{"formula": "Ta5Pd", "sg": "Cmmm", "case": "(100) surface, 4.6 Å film", "xc": "DFT-r2SCAN", "nearest-neighbor distance averaged over all atoms [Å]": 2.708, "film thickness measured between the outermost atomic centers [Å]": 2.310, "minimum atomic pair distance r_min [Å]": 2.642}
{"formula": "W4Ir5Zn", "sg": "P4/mmm", "xc": "DFT-r2SCAN", "atomic volume [A^3/atom]": 14.6}
{"formula": "Rb6In5GeAs6", "sg": "C2/m", "case": "close pair", "xc": "DFT-r2SCAN", "calculated largest energy gap near the Fermi level [eV]": 0.329, "calculated HOMO-LUMO gap [eV]": 0.329}
{"formula": "MgCd3PdPtCu6", "sg": "R3m", "xc": "PET-OMat-S (machine-learned potential)", "atomic volume [A^3/atom]": 15.4}
{"formula": "WPt12", "sg": "Im-3", "case": "neutral Pt vacancy, 26-atom cell", "xc": "DFT-PBEsol", "density of electronic states g(E) within roughly 0.4 eV on either side of the Fermi level [states/eV per atom]": 1.066}
{"formula": "MnGe(10-10) surface", "sg": "P6/mmm", "case": "11.6 Å thick film", "xc": "DFT-HSE06", "remark": "doubtful: it includes the strain energy of another functional's geometry", "surface energy σ [J m-2]": 0.75}
{"formula": "YSc2Al3N6", "sg": "P-3m1", "case": "C dopant on a N site (next to 6 Al), 1 out of 24", "xc": "DFT-PBEsol", "remark": "doubtful", "largest local magnetic moment (spin contribution) [μ_B]": 0.381}
{"formula": "Hf2WTiO8", "sg": "Pm", "case": "Cl dopant on an O site (site 6 of 8), 1 out of 16", "xc": "DFT-PBEsol", "remark": "doubtful", "energy of substitution [eV]": 3.44}
{"formula": "AsSe2", "sg": "C2/m", "case": "2D sheet, layer count 2", "xc": "MACE-MPA-0+D3(BJ) (machine-learned potential)", "energy of cleavage [J m-2]": 0.34}
{"formula": "Hf2Zn3", "sg": "Cmcm", "xc": "PET-OMAD-S (machine-learned potential)", "B0 [GPa]": 109}
{"formula": "ordered Li2Mg0.5Cd0.5CoN2", "sg": "Pm", "xc": "DFT (LDA)", "remark": "not the ground state", "atomic volume [A^3/atom]": 9.5}
{"formula": "Y3Zn11", "sg": "C2/m", "xc": "BLYP", "density of electronic states g(E) within roughly 0.4 eV on either side of the Fermi level [states/eV per atom]": 0.476}
{"formula": "Au5Ag4(100) surface", "sg": "I4/mmm", "case": "13.0 Å thick film", "xc": "PET-OMat-S (machine-learned potential)", "surface energy σ [J m-2]": 0.91}
{"formula": "Ag3Ga2", "sg": "R-3", "xc": "DFT-PBEsol", "enthalpy of formation [eV per atom]": 0.02}
{"formula": "Ca3CuIn3Si2(10-10) surface", "sg": "P-62m", "case": "6.2 Å thick film", "xc": "HSE03", "density of electronic states g(E) within roughly 0.2 eV on either side of the Fermi level [states/eV per atom]": 0.676}
{"formula": "BaSc2ZrO6", "sg": "Pmn21", "case": "Pb substituting for Ba, 1 in 4", "xc": "DFT-HSE06", "energy of substitution [eV]": 3.94}
{"formula": "α-TiAu", "case": "Sn dopant on a Ti site, 1 out of 16", "xc": "DFT-HSE06", "density of electronic states g(E) within roughly 0.4 eV on either side of the Fermi level [states/eV per atom]": 0.385}
{"formula": "Ir2CuO6", "sg": "P42/mnm", "case": "F dopant on an O site (site 1 of 2), 1 out of 24", "xc": "DFT-r2SCAN", "density of electronic states g(E) within roughly 0.4 eV on either side of the Fermi level [states/eV per atom]": 0.666}
{"formula": "Sc2Ir", "sg": "Fd-3m", "case": "Co dopant on an Ir site, 1 out of 8", "xc": "DFT-r2SCAN", "a [Å]": 12.24, "average of the 12 shortest interatomic distances from the doping site [Å]": 2.919, "ΔV_atom/V_atom [%]": -0.901}
{"formula": "VMo6(10-11) surface", "sg": "R-3m", "case": "11.2 Å thick film", "xc": "DFT (LDA)", "calculated band gap [eV]": 0.00}
{"formula": "Sc6InS4", "sg": "P21/m", "case": "neutral Sc interstitial, 44-atom cell, from the pure elements", "xc": "PET-OMat-S (machine-learned potential)", "E_form [eV]": 3.30}
{"formula": "ordered Cd0.8Zn0.2Se0.2Te0.8", "sg": "Cm", "case": "Al dopant on a Cd site (site 3 of 4), 25% Al-doped", "xc": "MS2", "calculated largest energy gap near the Fermi level [eV]": 0.978, "calculated HOMO-LUMO gap [eV]": 0.000}
{"formula": "SrMg2Bi2", "sg": "C2/m", "case": "(110) surface, 9.0 Å film", "xc": "DFT-r2SCAN", "ionization potential [eV]": 4.55}
{"formula": "Nb3W2Mo4", "sg": "P-3m1", "xc": "HISS", "calculated band gap [eV]": 0.00}